Calculated properties

compound; space group; case; theory; remark; lowest optical phonon at the zone centre (negative if imaginary) [cm⁻¹]
hexagonal Ba2AuNiSb2 (barium gold nickel antimonide); P-6m2; -; HSE06; -; 42.78
rhombohedral B13O2; R-3m; -; MACE-MPA-0 (machine-learned potential); doubtful: it relaxed to a cell whose proportions differ from the given one's by over 8%; -436.7
hexagonal intermetallic BaZnIn; P63/mmc; -; PET-OMAD-S (machine-learned potential); -; 29.03
tetragonal ZrHg2Sb (zirconium mercury antimonide); I-4m2; -; r2SCAN; -; 42.74
tetragonal Mn2NiGe (manganese nickel germanide); P4/mmm; -; PET-OMat-S (machine-learned potential); -; 175.3
monoclinic intermetallic TiCo2Al5; P2/m; -; PBEsol; -; -66.40
monoclinic NbWSe4 (niobium tungsten selenide); Pm; -; GFN1-xTB (tight binding); -; 90.51
cubic intermetallic MgIrNiGa; F-43m; -; LDA; -; 156.8
monoclinic intermetallic Co10CuRu; Cm; -; PET-OMat-S (machine-learned potential); -; 107.8
GaIn4P2As3; R3m; -; PET-OMat-S (machine-learned potential); -; 33.89
trigonal SrAlGeH; P3m1; under biaxial strain of +2% in the (10-10) plane, other dimensions fixed; PBEsol; -; 111.4
orthorhombic intermetallic Nb3W2Mo3; Immm; -; PBEsol; -; 96.72
rhombohedral intermetallic W2MoPt; R-3m; -; PBEsol; -; -45.11
monoclinic CdPb2SnS4 (cadmium lead tin sulfide); C2/m; -; PET-OMat-S (machine-learned potential); -; 34.28
monoclinic WMo2S2Se4; Cm; -; GFN1-xTB (tight binding); doubtful: it relaxed to a cell whose proportions differ from the given one's by over 8%; 81.08
tetragonal AlHfTaO6 (aluminum hafnium tantalum oxide); P42nm; -; MACE-MPA-0 (machine-learned potential); -; 63.34
CeCo2Al3; P6/mmm; -; SevenNet-0 (machine-learned potential); -; 76.33
monoclinic intermetallic Pd4Ag5; C2/m; -; PET-MAD-S 1.6 (machine-learned potential); -; 67.88
PdNiIn4; P4/mmm; -; HSE06; -; 79.79
WMoS3Se; -; two-dimensional crystal, -2% in-plane uniaxial strain perpendicular to the shortest lattice vector; r2SCAN; -; 130.4
hexagonal CeSeF; P63/mmc; -; SevenNet-l3i5 (machine-learned potential); -; 68.78
Nb15Mo; Cmmm; -; MACE-MPA-0 (machine-learned potential); -; 67.55
Zn2CdS3; Cmc21; -; SevenNet-0+D3(BJ) (machine-learned potential); -; 58.83
monoclinic intermetallic MoRhCo; P21/m; -; PBEsol; -; 174.1